Calculated properties

Within r2SCAN+rVV10, acetone adsorbed on fluorinated α-Al2O3(0001), with 15.3 bridging F per nm² (coverage 0.73 per nm², intact) is found to have a smallest interatomic distance between non-bonded adsorbate O and surface Al atoms of 3.27 angstrom.